Calculated properties

Q: What does GGA-PBEsol give for MgIn2Se4 (space group P-42m)?
A: The G_VRH is 16.19 GPa, the Hill-averaged Young's modulus is 41.68 GPa, the C11 is 48.56 GPa, the C12 is 32.40 GPa and the C13 is 24.28 GPa.